According to r²SCAN, the sodium calcium ruthenium oxide NaCa3RuO6 (R-3c, #167) has a net magnetization of 0.00 μB/atom.